Calculated properties

BEEF-vdW on rev-vdW-DF2 geometries run on unmodified copper (110), ordered monolayer of the carboxylic acid C9H18O2 (R-COOH → RCOO* + ½ H2, R = octyl), coverage 5.58 molecules nm⁻², 1 per surface cell (remark: not checked against measurements; a thicker slab binds a little more weakly) finished: monolayer formation energy per molecule from the uncoated substrate and the vapor (negative values favorable) = -1.19 eV